Simulation summary

tetragonal ZnCu2Re (space group P4/mmm) / DFT (r2SCAN) / electronic DOS in a window of about ±0.4 eV centered on the Fermi energy 0.420 states/eV per atom